crystal & case & theory & result \\
\hline
antipolar orthorhombic (Pbca) HfO2 & clamped to the polar phase's (001) plane at 0% biaxial strain, in its own lowest orientation & r2SCAN+rVV10 & mean Bader charge of Hf 2.73 e; mean Bader charge of O -1.37 e \\
non-polar orthorhombic (Pbcn) Hf0.5Zr0.5O2 with S on 3.12% of the anion sites & fully relaxed, single Hf$_{16}$Zr$_{16}$O$_{62}$S$_2$ SQS & r2SCAN+rVV10 & mean Bader charge of Hf 2.71 e; mean Bader charge of Zr 2.69 e; mean Bader charge of O -1.36 e; mean Bader charge of S -1.18 e \\
HfO$_2$, orthorhombic Pbca, antipolar, V_O site fraction 1.56%, uncompensated & clamping: polar-phase (001) plane at -2% biaxial strain, orientation: lowest in energy for this phase, cell: Hf$_{32}$O$_{63}$ & r2SCAN+rVV10 & mean Bader charge of Hf 2.69 e; mean Bader charge of O -1.37 e \\
non-polar orthorhombic (Pbcn) Hf0.25Zr0.75O2 & stress-free, one quasi-random Zr24Hf8O64 cell & r2SCAN+rVV10 & mean Bader charge of Hf 2.74 e; mean Bader charge of Zr 2.70 e; mean Bader charge of O -1.36 e \\